Computed values

polar orthorhombic (Pca21) HfO2 with Sr on 3.12% of the cation sites, compensating vacancies on 1.56% of the O sites and uncompensated vacancies on 1.56% of the O sites, stress-free, one quasi-random Hf31SrO62 cell by LDA (remark: not checked against measurements) => theoretical energy gap (counting any defect levels) 1.6 eV
wurtzite-structure SrO with 4 of its Sr atoms replaced by Be, 16 formula units per cell, one quasi-random cell, stress-free, space group P1 by HSE06 on r2SCAN+rVV10 geometries (remark: not checked against measurements; the wurtzite cell is probably only metastable; the wurtzite cell's phonons weren't tested) => theoretical energy gap 4.2 eV
polar Pca2₁ phase of Hf₀.₂₅Zr₀.₇₅O₂ with 6.25 cat.% Si, stress-free, one quasi-random Zr23Hf7Si2O64 cell, lowest unconstrained path found for polarization reversal in 32 formula units by HSE06 on r2SCAN+rVV10 geometries (remark: a more distorted form of the stress-free polar phase is lower) => theoretical energy gap (at the transition state) 5.5 eV
Ga/P co-substituted Hf₀.₅Zr₀.₅O₂ (monoclinic, P21/c) with cation fractions of 6.25% and 6.25%, respectively, stress-free, one quasi-random Hf14Zr14Ga2P2O64 cell by HSE06 (remark: not checked against measurements) => theoretical energy gap (counting any defect levels) 5.4 eV
calcium- and titanium-codoped wurtzite Al₀.₇₅Sc₀.₂₅N, with 8.33% and 8.33% of cation sites occupied, respectively, stress-free, one quasi-random Al28Sc12Ti4Ca4N48 cell, uniform polarization reversal through the layered hexagonal structure by HSE06 on r2SCAN+rVV10 geometries => theoretical energy gap (at the transition state) 2.3 eV